formula & case & theory & substitution energy [eV] \\
\hline
Th2S2SeH2 & Bi substituting for Se in a sheet, 1 in 4 & PET-OMat-S (machine-learned potential) & 3.01 \\